Crystal; Symmetry; System; Functional; Remark; Result
Si; No. 227; Hf_Si at a 60-degree perfect dislocation, Burgers vector 1/2⟨110⟩, line along ⟨110⟩, glide plane (111), core structure: glide set, with a 5/7 ring and its core atoms paired along the line, one defect per 15.4 Å of line; HSE06 on r²SCAN geometries; not checked against measurements; "most stable charge state at the dislocation core with the Fermi level at mid-gap 0.00 e; most stable charge state in the bulk with the Fermi level at mid-gap 0.00 e; charge transition level ε(+1/0) at the dislocation core, relative to the bulk VBM 0.31 eV"
amorphous InGaZnO4; -; "O atom (bonded to 1 In, 2 Ga and 1 Zn; 3.11 Å from the defect) at an O vacancy holding one H (charge -1; as H on metal; the missing O was bonded to 1 In and 2 Ga; nearest metals Ga at 1.7 Å, Ga at 1.8 Å, In at 2.4 Å, Zn at 2.8 Å and Zn at 3.2 Å)"; LAK on r²SCAN geometries; "such values missed their lab check; a learned potential made the glass; metals trap two of the electrons, and in HSE06 such forms are almost never as stable as charge +1"; ¹⁷O quadrupolar coupling constant C_Q 3.51 MHz
wurtzite AlN; P63mc; O on N's site next to O on N's site, charge -1, spin 1/2, about C1 symmetry, nucleus: Al with 1 O at 1.91 Å and 3 N at 1.93 to 1.98 Å, with the most spin; r²SCAN on HSE06 geometries; this charge is never the stable one; "aluminum-27 nuclear quadrupole coupling eQV_zz/h -2.69 MHz; N↑ − N↓ in the atom's Voronoi cell 0.191 electrons"
amorphous multicomponent oxide with In, Ga and Zn cations in a mole ratio of 5:1:6; -; "In atom (bonded to 5 O; 3.61 Å from the defect) at an O vacancy (charge 0; the missing O was bonded to 2 In and 1 Ga; nearest metals In at 1.6 Å, Ga at 1.7 Å, In at 2.4 Å, Zn at 3.3 Å and In at 3.6 Å)"; DFT-r2SCAN; "such values missed their lab check, which had only other elements; a learned potential made the glass; it may ionize in a larger cell"; "C_Q(¹¹⁵In) 296 MHz; EFG asymmetry parameter η 0.47"
monoclinic ZrO2; -; Mg_Zr-Ti_Zr pair, charge -2, atom: Ti with 7 O at 1.80 to 2.39 Å, part of the defect; PBEsol ΔSCF on r²SCAN geometries; such values missed their lab check, which had only other elements; Ti 2p binding energy minus that of titanium substituting for zirconium in charge state 0 -0.52 eV
zincite (ZnO); -; Ag_Zn-Mg_Zn pair, charge +1, spin 1, about C1 symmetry, nucleus: Zn with 4 O at 1.95 to 2.02 Å, 3.41 Å from the atom with the most spin; PBEsol on HSE06 geometries; -; "zinc-67 nuclear quadrupole coupling constant (NQCC) 9.30 MHz; N↑ − N↓ in the atom's Voronoi cell 0.010 electrons"
SnO2 (P42/mnm) at a substitutional Br doping level of 5.7×10²⁰/cm³ (1.04% of O positions); -; periodically arranged neutral dopants, cell fixed to the undoped r2SCAN one, site point group mm2, spin-orbit interaction omitted; LAK on r²SCAN geometries; "the same calculation in HSE06 missed its lab check; another form is close in energy, and other methods may prefer it"; calculated change in the gap between the host-like VBM and CBM on doping -0.007 eV
monoclinic HfO2; No. 14; In_Hf-Va_O pair, charge -3, on the O site with 3 Hf at 2.04 to 2.14 Å, atom: In with 4 O at 2.14 to 2.77 Å, part of the defect; DFT-r2SCAN; the vacancy's electrons may be shared out unevenly; net Bader charge on In in the ground state 0.77 e
interstitial hydrogen in amorphous indium titanium oxide (In:Ti = 5:1); -; realization no. 1 of the 155-atom cell, electron chemical potential at the CBM, atomic reference ½H2; HISS; "a learned potential made the glass; not checked against measurements; includes a lasting rearrangement of the glass"; formation energy E_f at the most favorable site for OH with two neighboring trapped electrons at charge -1 -0.60 eV
Ir; No. 225; cleavage along a (111) plane doped with Pb at Ir sites, Pb areal density 3.91 nm⁻², i.e. 1 per 4 in-plane primitive cells, uncharged cell, interlayer spacing 2.22 Å at the cut; PBEsol on rescaled r²SCAN geometries; the same calculation in r2SCAN missed its lab check; "E_seg per Pb atom (bulk → relaxed cleavage surface, negative values weaken cohesion) -3.24 eV; relative change in relaxed cleavage energy compared with the pristine crystal -38.4 %"
gas-phase reaction TiBr3F + HF → TiBr2F2 + HBr; -; -; CCSD(T)//ωB97X-D3(BJ); the same calculation in ωB97M-V missed its lab check on transition metals' reaction enthalpies; ΔH of reaction at 298 K -13.3 kJ/mol
one Mo atom on free-standing pristine monolayer 1T-PtS2; -; -; r²SCAN+rVV10; "this method missed its lab check; at its deepest site the atom has taken the place of one Pt, which it pushed off"; "depth of the deepest binding site below the free-atom energy (positive if bound) 4.12 eV; most favorable site energy measured from bulk molybdenum 1.88 eV"
reaction SiH3N(CH3)2* → N(CH3)2* + SiH3* on Si-terminated PtSi(011) (axes b < a < c) precovered with 3.8 CH2CHCH2 per nm²; -; slab area 1.58 × 10⁻¹⁴ cm² per cell; harmonic transition-state theory on RPBE//rev-vdW-DF2; "may be too fast, as any rise to the separated fragments isn't counted; the reactant is unbound in this method, so this means little"; "200 °C forward rate constant, log10(k/s⁻¹) -4.4; 300 °C forward rate constant, log10(k/s⁻¹) -1.9; 400 °C forward rate constant, log10(k/s⁻¹) -0.2"
w-ZnO:Cd with Cd at 25% of cation sites; -; (0001) film, εxx = εyy = 0%, single SQS cell (Zn36Cd12O48), single ferroelectric domain; DFT (LDA); "not checked against measurements; the gap is narrow, which makes responses unsure"; "elastic constant C11 196 GPa; elastic constant C12 131 GPa; elastic constant C13 118 GPa; elastic constant C33 200 GPa; elastic constant C44 31 GPa"
the reaction CO* → C* + O* on Hf/N-terminated HfN(100); -; -; optB88-vdW//rev-vdW-DF2; not checked against measurements; ΔrE for separately adsorbed species -0.25 eV
amorphous In-Ga-Zn oxide (In:Ga:Zn = 1:4:1); -; "Ga atom (bonded to 5 O; 2.87 Å from the defect) at an O vacancy holding two H (charge 0; as two H on metals; the missing O was bonded to 1 In, 1 Ga and 1 Zn; nearest metals Zn at 2.1 Å, Ga at 2.2 Å, In at 2.6 Å, Ga at 2.8 Å and Zn at 3.1 Å)"; DFT-r2SCAN; "not checked against measurements; a learned potential made the glass; with the core hole its sign may differ"; "initial-state Ga 1s core-level binding energy shift relative to the Ga average in the defect-free film -0.01 eV; initial-state Ga 1s core-level shift (CLS) from the same atom's binding energy in the pristine structure 0.07 eV"
bixbyite In2O3; -; Mo_In-O_i pair, charge 0, spin 1/2, on the In site with 6 O at a mean 2.19 Å, about C1 symmetry, nucleus: In with 6 O at 2.09 to 2.20 Å, 3.89 Å from the atom with the most spin; DFT-HSE06; the isotropic part lacks core polarization; "isotropic part of the ¹¹⁵In hyperfine interaction 67.2 MHz; ¹¹⁵In anisotropic HF coupling A_aniso (A∥ = A_iso + 2A_aniso) 2.28 MHz"
amorphous MgSiO3; -; reaction Si-O + H2 → Si-H + H-O of one molecule with one Si-O bond, at one 1.62 Å bond picked for a low product, with the attacked Si bonded to 4 O, and the leaving O to 1 Si and 2 Mg at angles of 91° and 170° to the bond; r²SCAN on r²SCAN+rVV10 geometries; "the same calculation in r2SCAN+rVV10 missed its lab check on reaction energies; a learned potential made the glass; other bonds change too; the search is unsure in glasses with a metal"; overall reaction energy from the free gas molecule and guest-free glass to the product (negative if downhill) 0.46 eV
oxygen vacancy (V_O) close to the interface of ZnO(11-20) with amorphous Al2O3; -; 5.5 Å into the ZnO from interface 1, site bonded to 4 Zn; DFT-HSE06; "one site in one model; a metastable level; this method missed its lab check; includes rebonding"; "trap energy ET − Ev in ZnO band-edge reference, vertical transition +1 → 0 2.54 eV; structural relaxation energy after vertical charging, q = +1 to q = 0 1.17 eV; trap energy ET − Ev in ZnO band-edge reference, vertical transition 0 → +1 0.25 eV; structural relaxation energy after vertical charging, q = 0 to q = +1 1.12 eV; ΔQ (+1/0) 5.7 amu^½ Å"
4H-SiC; -; C_Si-Mg_Si pair, 4H polytype, charge +1, Cs symmetry, local vibrational mode: the 3rd highest of 4, mostly of atoms other than the defect's C, in a phonon gap; DFT-r2SCAN; "its lab check passed, but had no case like this; the ground state's spin is unsure"; harmonic vibrational frequency shift on substituting ¹³C for the defect's ¹²C -0.7 1/cm
cleavage of hydrogen from surface-bound CH3CHCH, with CH2CHCH and H both staying adsorbed, on Ni2Al3(10-11) terminated by aluminum; -; -; optB88-vdW//rev-vdW-DF2; not checked against measurements; ΔrE for separately adsorbed species -0.37 eV
C_O with added H near the a-HfO2/a-InGaZnO4 interface; -; depth in a-InGaZnO4 = 3.1 Å, relative to interface 1; DFT-HSE06; "one site in one model; one charge is only metastable; the glass itself may hold the carrier; includes a wider rearrangement of the stack; its depth differs with its charge; this method missed its lab check"; defect level (+2/+1) above EV of a-InGaZnO4 2.72 eV
GaN(10-10), with one F on each top Ga and one H on each top N; -; etch step *GaF + *NH + HCl(g) → *GaF-Cl + *NH-H (HCl splitting its H-Cl bond over GaF and NH), 0.99 nm² cell; rev-vdW-DF2//r²SCAN+rVV10; not checked against measurements; "E_act (adsorbed reactants → TS) 1.90 eV; ΔE‡ measured from the separated reactants 1.48 eV; reverse activation barrier 0.47 eV"
hydroxyl-covered (0001) face of alpha-Al2O3 bearing 15.3 bridged OH groups per square nanometre; -; "surface O atom (bonded to 2 Al, and to Si of the adsorbate; 0.1 Å above the adsorbate-free surface's top heavy atom; one of 2 alike) beside the adsorbed product of the step O-H* + O-Si(SiCl3)Cl2* → (O)2Si(SiCl3)Cl* + HCl (earlier: Si2Cl6 binds at O-H and loses Cl as HCl; SiCl3 = trichlorosilyl), coverage 0.73 × 10¹⁴ cm⁻²"; PBEsol ΔSCF on r²SCAN+rVV10 geometries; "its lab check passed, but had no case like this; the product may have lower forms"; "O 1s core ionization energy (relative to the vacuum level of the surface with no adsorbate, calibrated using one experimental peak) 535.12 eV; XPS chemical shift of O 1s from the substrate component 0.78 eV"
amorphous In-Ga-Zn oxide (In:Ga:Zn = 4:2:3); -; "O atom (neighbours Zn at 2.05 Å (which has 4 O), Zn at 2.10 Å (4 O), In at 2.13 Å (3 O), In at 2.16 Å (5 O); 3.5 Å from the defect) at an O vacancy holding one H (charge 0; as H on metal; the missing O was bonded to 3 In and 1 Zn; nearest metals In at 1.9 Å, In at 2.4 Å, Zn at 2.5 Å, In at 2.6 Å and Zn at 3.6 Å)"; DFT-r2SCAN; "a learned potential made the glass; it may ionize in a larger cell; this form is never the stable one in HSE06"; "atomic s spin population ρs in the PAW sphere 0.006 electrons; atomic p spin population (PAW sphere) 0.055 electrons"
C; No. 227; point defect Te_C, net charge: +1, unpaired electrons: 1; PBEsol (partly with r²SCAN force constants) + T-matrix; "not checked against measurements; leaves out scattering by the defect's spin or reorientation; from a small supercell, whose images affect the defect strongly"; ν_res, lowest resonant scattering frequency of phonons, sharp or broad, from phase shifts 3.6 THz
amorphous In-Ga-O with In:Ga = 2:1; -; "O atom (bonded to 2 In and 1 Ga; 2.91 Å from the defect) at interstitial H (charge -1; as H on metal; nearest metals In at 1.8 Å, In at 2.3 Å, Ga at 2.5 Å, In at 3.2 Å and Ga at 3.5 Å)"; DFT-r2SCAN; "not checked against measurements; a learned potential made the glass; usually not the lowest form at this charge; without the cell's charged background, about 0.2 eV higher per unit of positive charge; with the core hole its sign may differ"; "initial-state O 1s core-level binding energy shift relative to the O average in the defect-free film -0.28 eV; initial-state O 1s core-level shift (CLS) from the same atom's binding energy in the pristine structure -0.02 eV"
amorphous In-Ga-O with In:Ga = 1:2; -; "O atom (neighbours Ga at 1.90 Å (which has 5 O), In at 2.12 Å (5 O), In at 2.14 Å (5 O); 2.47 Å from the defect) at interstitial H (charge -1; as H on metal; nearest metals Ga at 1.6 Å, In at 2.1 Å, Ga at 2.8 Å, Ga at 2.8 Å and Ga at 2.8 Å)"; r²SCAN ΔSCF; "not checked against measurements; a learned potential made the glass; usually not the lowest form at this charge; without the cell's charged background, about 0.2 eV higher per unit of positive charge"; O 1s BE shift vs. mean O BE of the defect-free film -0.74 eV
amorphous In-Ga-Zn oxide (In:Ga:Zn = 2:3:1); -; O atom (bonded to 1 In and 2 Ga at 1.83 to 2.13 Å) (the higher in coupling of 2 such), defect-free, quenched sample 7; r²SCAN with semicore states; "such values missed their lab check; a learned potential made the glass"; ¹⁷O quadrupolar coupling constant C_Q 5.54 MHz
non-crystalline MgAl2O4; -; reaction Al-O + HF → Al-F + H-O of one molecule with one Al-O bond, at one 1.84 Å bond between the attacked Al (bonded to 5 O) and the leaving O (bonded to 2 Al and 1 Mg, at 94° and 141° to the bond), selected for its low transition state; r²SCAN+rVV10; "not checked against measurements; a learned potential made the glass; the search is unsure in glasses with a metal"; relative energy ΔE of the reactant complex (free gas + empty glass = 0) -0.57 eV
Hf segregated to the coincidence interface between Mo(110) and TiN(001); -; solute in place of Mo, 3.2 Å away from the interface plane, areal density one solute per 0.84 nm², 12:10 cell matching, rotation angle 26.2°, TiN in-plane strains of -1.9% and -4.1%; DFT-r2SCAN; "not checked against measurements; an idealized interface, with no sites tried inside the TiN"; dopant or impurity segregation energy, bulk Mo substitutional site as zero (negative if trapped) -0.28 eV
(101)-oriented α-cristobalite SiO2 with 4.9 single surface silanol groups per square nanometer; -; etch step (*CH2)SiF3 + HF(g) + H2O(g) → *CH3 + H2O(g) + SiF4(g) (HF breaking the last Si-C back bond, with H2O as the proton's relay), simulation box with 1.63 nm² in-plane area; r²SCAN+rVV10; this method missed its lab check on barriers; "E_act (adsorbed reactants → TS) 1.69 eV; ΔE‡ measured from the separated reactants 0.25 eV; activation energy of the reverse reaction starting from the adsorbed products 2.05 eV"